Q: What does GGA-PBEsol give for Si at the Σ9 (221)[1-10] symmetric tilt grain boundary in fcc Ir (solute coverage of 1.13 nm⁻²) (remark: the same calculation in r2SCAN missed its lab check)?
A: The min. E_seg, E(most stable segregation site) − E(most stable site in bulk Ir) is -0.59 eV.